## Ca₄Sb₂O(001) [I4/mmm]/SrTe(100) [Fm3̄m] interface
r2SCAN+rVV10 with HSE06 band edges results
valence band step from SrTe to Ca₄Sb₂O: 0.713 eV
conduction band step from SrTe to Ca₄Sb₂O: -0.120 eV